According to DFT (r2SCAN), the (11-2) surface of Sc6Cu2O (No. 14) has a surface energy per unit area of 1.6 J/m2.

According to DFT-PBEsol, the (110) surface of Zr5RuSb2 (No. 60) (remark: perhaps lowered by a distortion) has a surface energy per unit area of 1.4 J/m2.